According to r2SCAN meta-GGA, interstitial H in amorphous In-Zn oxide (In:Zn = 1:2) (charge -1, with H bonded to Zn at 1.65 Å, In at 1.86 Å, and 2.59 Å from the nearest O) (remark: a learned potential made the glass; this method's wavenumbers just missed their lab check) has an ω_max of H (harmonic) of 1562 1/cm and a Bader charge of H of -0.42 e.